Simulation summary

We ran LAK on r²SCAN geometries on an O atom (bonded to 2 In and 1 Zn; to 3 In and 1 Zn without the defect; 3.67 Å from the defect) at interstitial H (charge -1; as a hydroxyl; nearest metals Zn at 2.5 Å, Zn at 2.6 Å, Ga at 2.7 Å, In at 2.8 Å and Ga at 3.0 Å) in amorphous multicomponent oxide with In, Ga and Zn cations in a mole ratio of 2:1:1 (remark: such values missed their lab check; a learned potential made the glass; the structure isn't a minimum in HSE06; metals trap two of the electrons, and in HSE06 such forms are almost never as stable as charge +1; includes a lasting rearrangement of the glass) and found that its ¹⁷O quadrupole coupling constant (C_Q) is -2.25 MHz.
We ran HSE06 on r²SCAN geometries on an O atom (bonded to 2 In, 1 Ga and 1 Zn; 3.41 Å from the defect) at interstitial H (charge +1; as a hydroxyl; nearest metals Ga at 2.4 Å, Zn at 2.5 Å, In at 2.9 Å, Zn at 2.9 Å and Zn at 3.0 Å) in amorphous InGaZnO4 of low density (5.24 g/cm³) (remark: such values missed their lab check; a learned potential made the glass; includes a lasting rearrangement of the glass) and found that its ¹⁷O quadrupole coupling constant (C_Q) is 2.25 MHz.
We ran LAK on r²SCAN geometries on an O atom (bonded to 2 In and 2 Ga; 3.39 Å from the defect) at an O vacancy holding one H (charge +1; as H on metal; the missing O was bonded to 1 In and 2 Ga; nearest metals Ga at 2.1 Å, In at 2.3 Å, Ga at 2.7 Å, Ga at 3.3 Å and In at 3.5 Å) in amorphous In-Ga oxide (In:Ga = 3:1) (remark: such values missed their lab check; a learned potential made the glass) and found that its ¹⁷O quadrupole coupling constant (C_Q) is -1.77 MHz.
We ran HSE06 on r²SCAN geometries on an O atom (bonded to 2 In and 1 Ga at 1.79 to 2.17 Å) in amorphous multicomponent oxide with In, Ga and Zn cations in a mole ratio of 4:2:3 (defect-free quenched configuration #5) (remark: such values missed their lab check; a learned potential made the glass) and found that its ¹⁷O quadrupole coupling constant (C_Q) is 5.72 MHz.